At the r2SCAN+SOC level, the WRu12 (001) surface in Im-3, #204 (10.7 Å slab) shows a work function of 4.8 eV. According to r2SCAN+D3(BJ), the neutral Te vacancy (V_{Te}) in magnesium telluride (MgTe) in R-3m, #166 (supercell of 28 atoms) has a mean outward shift of the defect site's first shell of neighbours of -0.234 Å and a largest shift of a host atom of 0.369 Å.